Simulation summary

- InCu₂BSe₄ (I4̄): SevenNet-l3i5+D3(BJ) (machine-learned potential) second-order elastic constant C44 26.28 GPa, VRH Poisson's ratio 0.364, polycrystalline longitudinal elastic wave velocity vl 4.136 km s⁻¹, vt (polycrystal) 1.913 km s⁻¹, elastic Debye temperature θD 234.6 K
- RhTeS₂ (C2/m), +1.6% (001) biaxial strain: DFT (r2SCAN) a-axis lattice constant 6.291 Å, unit-cell edge length b 3.623 Å, c lattice constant 7.882 Å, theoretical density 5.639 g/cm3, nearest-neighbor distance averaged over all atoms 2.456 Å, minimum distance from Rh to its nearest neighbors 2.390 Å
- Y₂MgB₆ (P6/mmm): MS-B86bl enthalpy of formation -0.4 eV per atom
- ScNa₃O₃ (Pm3̄m): DFT-PBEsol lowest optical phonon frequency at Γ (imaginary shown as negative) -64.54 cm-1, average high-frequency dielectric constant 3.897, mean long-wavelength refractive index 1.974, signed birefringence (nε − nω) 0.000